Calculated properties

compound & space group & case & theory & remark & isotropic ⁷⁵As hyperfine coupling a [MHz] & axial ⁷⁵As hyperfine coupling b (A∥ = a + 2b) [MHz] \\
\hline
zinc-blende gallium(III) arsenide & F-43m & Pt at the Ga position (Pt$_{Ga}$), charge +1, spin 1, about Cs symmetry, nucleus: As with 4 Ga at 2.45 to 2.46 Å, 6.16 Å from the atom with the most spin, mean of 2 alike & HSE & the ground state is unsure; sensitive to the k-mesh; the isotropic part lacks core polarization; in a test radical the isotropic part was over 25% off the all-electron value & 19.6 & 4.69 \\